Calculated properties

Compound, Symmetry, System, Functional, Remark, Surface energy per unit area [J/m2]
MnCd12As23, P1, (100) surface, r²SCAN+rVV10, may be polar, 0.62
Mg4NiRh intermetallic, P6222, "(10-10)-oriented surface, no spin", r²SCAN+rVV10, -, 1.38
LaPt2Al2 intermetallic, P4/nmm, (001)-oriented surface, r2SCAN, -, 1.37
Fe3Si2, R-3m, (0001) surface, r2SCAN, -, 1.93
Pd4Cu3Sb (palladium copper antimonide), P4/mmm, (112)-oriented surface, r²SCAN+rVV10, -, 1.58
MnFe3Co4, Im-3m, (100) surface, r2SCAN, -, 2.91
CoNi3Ge8 (cobalt nickel germanide), Pm-3m, "(110)-oriented surface, no spin", RPBE, -, 0.70
Y3BiS6, P21/m, (20-1) surface, r2SCAN, -, 0.51
PbMg7Zn16S24 (lead magnesium zinc sulfide), Pm, (10-1)-oriented surface, r2SCAN, -, 0.46
MgCrO4, I41/a, "(103) surface, no spin", r2SCAN, perhaps lowered by a distortion, 0.28
Hf7SiO16(10-1), Pc, -, r2SCAN, -, 1.34
In2BiAs (indium bismuth arsenide), I-42d, (102)-oriented surface, r²SCAN+rVV10, -, 0.53
Zr3Sn4Sb2 (zirconium tin antimonide), C2, (010)-oriented surface, r2SCAN, -, 1.02
double perovskite Tb2NiMnO6(010), -, -, r²SCAN+U, -, 1.65
Mn9Fe4Ga11 intermetallic, Cmmm, (100)-oriented surface, r2SCAN, perhaps lowered by a distortion, 1.35
MoBe, Cmcm, (111) surface, r2SCAN, -, 3.30
Ca8Ta11SbO38, P2, (001) surface, r2SCAN, -, 1.08
Cu16Al15AsSe16S16(20-3), C2, -, r2SCAN, -, 0.50
Ag2ZnGeSe4, I-4, (001) surface, r²SCAN+rVV10, may be polar, 0.61
Zr5InBi3 intermetallic, P63/mcm, (0001)-oriented surface, r2SCAN, -, 1.22
Li2CuGa2 intermetallic, R-3m, (01-12)-oriented surface, r2SCAN, -, 0.81
SrCu9Si2 (strontium copper silicide), I41/amd, (001)-oriented surface, r2SCAN, -, 1.38
DyNiSn, Pnma, "(100) surface, no spin", r2SCAN, -, 1.38
AgIn2AsTe2(001), I-4m2, -, r²SCAN+rVV10, may be polar, 0.90